[MACE-MPA-0 (machine-learned potential)] PbNbO₃ (Pm-3m, No. 221): volume per atom = 14 Å³ per atom
[r2SCAN+D4] In4P3Bi (I-42m): theoretical min. direct gap = 0.176 eV
[r²SCAN] Cu₃AsS₂Se₂ (Fmm2, No. 42), +2.4% biaxial strain in the (100) plane, other dimensions held (remark: doubtful): energy difference ΔE with respect to the unstrained lattice = 11.36 meV atom⁻¹
[HSE] Fr₃HBr₂ (P-3m1, No. 164), on the lattice of Fr3HCl2: average nearest-neighbor distance ⟨dNN⟩ = 3.452 Å, average of the 6 shortest interatomic distances from the Br site = 3.619 Å
[r²SCAN] PbCd₄S₅ (I4/mmm, No. 139): E_form = -0.7 eV per atom
[GGA-PBEsol] SrMg2InGe (I4mm), at 1.5 GPa: DOS within ~0.2 eV of EF = 0.272 states/eV per atom
[r²SCAN] Nb₃TiSi₂Sn₂ (P-3m1, No. 164), P-3m1 order with 5% unlike pairs: theoretical bandgap = 0.0 eV
[rigid-ion Morse (force field)] CaTi2O4-type MgAl₂O₄, +2.4% biaxial strain in the (001) plane: energy difference ΔE with respect to the unstrained lattice = 13.31 meV atom⁻¹, direction-averaged in-plane stress σip (positive for tension) = 10.03 GPa
[PBEsol+DMFT] NbMnRuGa (F-43m, No. 216): theoretical bandgap = 0.0 eV
[r²SCAN] In₄NPAs₂ (P-4m2, No. 115): B0 = 73 GPa
[r2SCAN+D3(BJ)] Cu₄CdHgI₈ (Amm2, No. 38) (remark: doubtful: it includes the strain energy of another functional's geometry): E_form = -0.5 eV per atom
[r²SCAN] TaCo₃Si₅ (Imm2, No. 44): volume per atom = 13 Å³ per atom
[r²SCAN] Sr₂Ca₂MgCdP₄ (Cm, No. 8): smallest first-neighbour distance of strontium = 3.044 Å, distance from strontium to the furthest atom in its first coordination sphere = 3.224 Å
[PET-MAD-S 1.6 (machine-learned potential)] ZnNbF6 (Fm-3m), -1% biaxial strain in the (001) plane: energy difference ΔE with respect to the unstrained lattice = 2.151 meV atom⁻¹, direction-averaged in-plane stress σip (positive for tension) = -2.291 GPa
[HSE06+D3(BJ)] C₂₃H₁₂F₃NO₆S₄ (P-1, No. 2): theoretical min. direct gap = 1.801 eV
[SevenNet-l3i5 (machine-learned potential)] PbMg₇S₆Se₂ (P3m1, No. 156) (remark: without LO-TO splitting): ω_max(Γ) = 369 cm⁻¹